Computed values

## h-boron nitride in P6_3/mmc, #194, antisite N on the B sublattice, at the measured lattice, charge +1, spin 1/2, about D3h symmetry, nucleus: B with 3 N at 1.44 to 1.45 Å, 4.41 Å from the atom with the most spin, mean of 6 alike
HSE06 hybrid DFT results
quadrupole coupling eQVzz/h of ¹¹B: 3.72 MHz
field-gradient asymmetry η: 0.01
net spin on the atom (in its Voronoi cell): 0.000 electrons

## aluminum nitride, B–Sc complex (B_Al–Sc_Al), charge +1, spin 1/2, about Cs symmetry, nucleus: B with 3 N at 1.48 to 1.53 Å, part of the defect, 2.77 Å from the atom with the most spin
r2SCAN on HSE06 geometries results
quadrupole coupling eQVzz/h of ¹¹B: 3.61 MHz
net spin on the atom (in its Voronoi cell): -0.002 electrons